- rhombohedral Bi2Te2Se(0001)/α-SrTa2O6(101) heterojunction: r2SCAN+rVV10 with HSE06 band edges (remark: this method missed its lab check) CBM of the film relative to the substrate -3.07 eV